{"compound": "tetragonal intermetallic IrRh₂Ni₂Al₅", "space_group": "P4/mmm, #123", "method": "PET-OMat-S (machine-learned potential)", "remark": "without LO-TO splitting", "maximum zone-center phonon frequency (no LO-TO splitting) [cm^-1]": 400}
{"compound": "Ti3Fe2Al", "space_group": "P4/mmm", "method": "PET-OMat-S (machine-learned potential)", "remark": "without LO-TO splitting", "maximum zone-center phonon frequency (no LO-TO splitting) [cm^-1]": 339}